First-principles data

Within HSE06, holes in β-GeSe2 [P21/c] is found to have a Seebeck coefficient (1e+18 cm⁻³ doping, 300 K) of 583 μV K⁻¹, a Seebeck coefficient (1e+19 cm⁻³ doping, 300 K) of 385 μV K⁻¹, a Seebeck coefficient (1e+20 cm⁻³ doping, 300 K) of 190 μV K⁻¹ and a Seebeck coefficient (1e+21 cm⁻³ doping, 300 K) of 40 μV K⁻¹.

Within r²SCAN + SOC, positive charge carriers (holes) in InGeSe3 [P-31m] (remark: The undoped crystal's own electrons and holes change the coefficient by 10 μV/K or more up to 10¹⁸ per cm³ at 900 K, and the second set's often at heavier doping and lower temperature too. Those values hang on the gap, and on giving electrons and holes the same relaxation time. r2SCAN usually makes a gap too narrow. HSE06 gives these bands a gap of 1.38 eV) is found to have a Seebeck coefficient (1e+18 cm⁻³ doping, 300 K) of 611 μV K⁻¹, a Seebeck coefficient (1e+19 cm⁻³ doping, 300 K) of 413 μV K⁻¹, a Seebeck coefficient (1e+20 cm⁻³ doping, 300 K) of 217 μV K⁻¹ and a Seebeck coefficient (1e+21 cm⁻³ doping, 300 K) of 57 μV K⁻¹.

Within HSE06 + SOC, electrons in NaBeB3O6 [Pna21] is found to have a Seebeck coefficient (1e+18 cm⁻³ doping, 300 K) of -433 μV K⁻¹, a Seebeck coefficient (1e+19 cm⁻³ doping, 300 K) of -240 μV K⁻¹ and a Seebeck coefficient (1e+20 cm⁻³ doping, 300 K) of -82 μV K⁻¹.

Within r²SCAN + SOC, n-type conduction in CaCu2Si2 [I4/mmm] (remark: The undoped crystal's own electrons and holes change the coefficient by 10 μV/K or more up to 10²¹ per cm³ at 300 K, up to 10²¹ at 600 K and up to 10²¹ at 900 K, and the second set's often at heavier doping and lower temperature too. Those values, of which some even have their sign reversed, hang on the overlap, and on giving electrons and holes the same relaxation time. r2SCAN can close a real gap) is found to have a Seebeck coefficient (1e+18 cm⁻³ doping, 300 K) of 1 μV K⁻¹, a Seebeck coefficient (1e+19 cm⁻³ doping, 300 K) of 1 μV K⁻¹, a Seebeck coefficient (1e+20 cm⁻³ doping, 300 K) of 1 μV K⁻¹ and a Seebeck coefficient (1e+21 cm⁻³ doping, 300 K) of 2 μV K⁻¹.

Within HSE06 + SOC, holes in Zr3N4 [Fd-3m] is found to have a Seebeck coefficient (1e+18 cm⁻³ doping, 300 K) of 619 μV K⁻¹, a Seebeck coefficient (1e+19 cm⁻³ doping, 300 K) of 421 μV K⁻¹, a Seebeck coefficient (1e+20 cm⁻³ doping, 300 K) of 229 μV K⁻¹ and a Seebeck coefficient (1e+21 cm⁻³ doping, 300 K) of 82 μV K⁻¹.

Within HSE06 + SOC, holes in Sr2Ti3O8 [C2/m] is found to have a Seebeck coefficient (1e+18 cm⁻³ doping, 300 K) of 691 μV K⁻¹, a Seebeck coefficient (1e+19 cm⁻³ doping, 300 K) of 492 μV K⁻¹, a Seebeck coefficient (1e+20 cm⁻³ doping, 300 K) of 296 μV K⁻¹ and a Seebeck coefficient (1e+21 cm⁻³ doping, 300 K) of 118 μV K⁻¹.

Within HSE06 + SOC, n-type conduction in LuBiO3 [Pnma] is found to have a Seebeck coefficient (1e+18 cm⁻³ doping, 300 K) of -608 μV K⁻¹, a Seebeck coefficient (1e+19 cm⁻³ doping, 300 K) of -414 μV K⁻¹, a Seebeck coefficient (1e+20 cm⁻³ doping, 300 K) of -240 μV K⁻¹ and a Seebeck coefficient (1e+21 cm⁻³ doping, 300 K) of -94 μV K⁻¹.

Positive charge carriers (holes) in Sr3Ga3SbSi2O14 [P321] was studied in r²SCAN + SOC (remark: The holes are so heavy that they may hop rather than move in bands, which the calculation assumes), where its Seebeck coefficient (1e+18 cm⁻³ doping, 300 K) equals 779 μV K⁻¹, its Seebeck coefficient (1e+19 cm⁻³ doping, 300 K) equals 581 μV K⁻¹, its Seebeck coefficient (1e+20 cm⁻³ doping, 300 K) equals 383 μV K⁻¹ and its Seebeck coefficient (1e+21 cm⁻³ doping, 300 K) equals 189 μV K⁻¹.

N-type conduction in BiCuOTe [P4/nmm] was studied in HSE06 + SOC, where its Seebeck coefficient (1e+18 cm⁻³ doping, 300 K) equals -402 μV K⁻¹, its Seebeck coefficient (1e+19 cm⁻³ doping, 300 K) equals -258 μV K⁻¹, its Seebeck coefficient (1e+20 cm⁻³ doping, 300 K) equals -106 μV K⁻¹ and its Seebeck coefficient (1e+21 cm⁻³ doping, 300 K) equals -36 μV K⁻¹.

N-type conduction in MgZn2O3 [Immm] was studied in HSE06 + SOC, where its Seebeck coefficient (1e+18 cm⁻³ doping, 300 K) equals -326 μV K⁻¹, its Seebeck coefficient (1e+19 cm⁻³ doping, 300 K) equals -146 μV K⁻¹ and its Seebeck coefficient (1e+20 cm⁻³ doping, 300 K) equals -39 μV K⁻¹.

Within r²SCAN + SOC, positive charge carriers (holes) in K3ReO2(CN)4 [P-1] (remark: The holes are so heavy that they may hop rather than move in bands, which the calculation assumes) is found to have a Seebeck coefficient (1e+18 cm⁻³ doping, 300 K) of 774 μV K⁻¹, a Seebeck coefficient (1e+19 cm⁻³ doping, 300 K) of 575 μV K⁻¹, a Seebeck coefficient (1e+20 cm⁻³ doping, 300 K) of 376 μV K⁻¹ and a Seebeck coefficient (1e+21 cm⁻³ doping, 300 K) of 170 μV K⁻¹.

N-type conduction in YSiF7 [P21] was studied in r²SCAN + SOC (remark: The electrons are so heavy that they may hop rather than move in bands, which the calculation assumes), where its Seebeck coefficient (1e+18 cm⁻³ doping, 300 K) equals -719 μV K⁻¹, its Seebeck coefficient (1e+19 cm⁻³ doping, 300 K) equals -521 μV K⁻¹, its Seebeck coefficient (1e+20 cm⁻³ doping, 300 K) equals -323 μV K⁻¹ and its Seebeck coefficient (1e+21 cm⁻³ doping, 300 K) equals -131 μV K⁻¹.

N-type conduction in monoclinic Y2WO6 was studied in r²SCAN + SOC (remark: The electrons are so heavy that they may hop rather than move in bands, which the calculation assumes), where its Seebeck coefficient (1e+18 cm⁻³ doping, 300 K) equals -764 μV K⁻¹, its Seebeck coefficient (1e+19 cm⁻³ doping, 300 K) equals -565 μV K⁻¹, its Seebeck coefficient (1e+20 cm⁻³ doping, 300 K) equals -367 μV K⁻¹ and its Seebeck coefficient (1e+21 cm⁻³ doping, 300 K) equals -170 μV K⁻¹.

N-type conduction in CaC2O2N2 [R3c] was studied in HSE06 + SOC, where its Seebeck coefficient (1e+18 cm⁻³ doping, 300 K) equals -738 μV K⁻¹, its Seebeck coefficient (1e+19 cm⁻³ doping, 300 K) equals -539 μV K⁻¹, its Seebeck coefficient (1e+20 cm⁻³ doping, 300 K) equals -340 μV K⁻¹ and its Seebeck coefficient (1e+21 cm⁻³ doping, 300 K) equals -137 μV K⁻¹.

N-type conduction in YP7 [P21/c] was studied in r²SCAN + SOC (remark: The undoped crystal's own electrons and holes change the coefficient by 10 μV/K or more up to 10¹⁸ per cm³ at 600 K and up to 10¹⁹ at 900 K, and the second set's often at heavier doping and lower temperature too. Those values hang on the gap, and on giving electrons and holes the same relaxation time. r2SCAN usually makes a gap too narrow. HSE06 gives these bands a gap of 1.14 eV), where its Seebeck coefficient (1e+18 cm⁻³ doping, 300 K) equals -564 μV K⁻¹, its Seebeck coefficient (1e+19 cm⁻³ doping, 300 K) equals -366 μV K⁻¹, its Seebeck coefficient (1e+20 cm⁻³ doping, 300 K) equals -171 μV K⁻¹ and its Seebeck coefficient (1e+21 cm⁻³ doping, 300 K) equals -40 μV K⁻¹.

Within HSE06 + SOC, holes in LiBaP [P63/mmc] is found to have a Seebeck coefficient (1e+18 cm⁻³ doping, 300 K) of 448 μV K⁻¹, a Seebeck coefficient (1e+19 cm⁻³ doping, 300 K) of 260 μV K⁻¹, a Seebeck coefficient (1e+20 cm⁻³ doping, 300 K) of 115 μV K⁻¹ and a Seebeck coefficient (1e+21 cm⁻³ doping, 300 K) of 40 μV K⁻¹.